TiSi₂ (titanium disilicide) (Cmcm, #63), point defect Fᵢ | GGA-PBEsol (remark: not checked against measurements) | formation energy relative to that of F's most stable site (extreme Ti-rich limit, where a native defect costs no energy): 2.14 eV | formation energy relative to that of F's most stable site (extreme Si-rich limit, where a native defect costs no energy): 2.00 eV | formation energy relative to that of F's most stable site (chemical potentials midway between their two extremes): 1.51 eV
RuAl (ruthenium aluminide) (Pm-3m, #221), off-center substitutional F at the Ru site | r²SCAN (remark: not checked against measurements) | formation energy relative to that of F's most stable site (extreme Ru-rich limit, where a native defect costs no energy): 0.00 eV | formation energy relative to that of F's most stable site (extreme Al-rich limit, where a native defect costs no energy): 0.00 eV | formation energy relative to that of F's most stable site (chemical potentials midway between their two extremes): 0.00 eV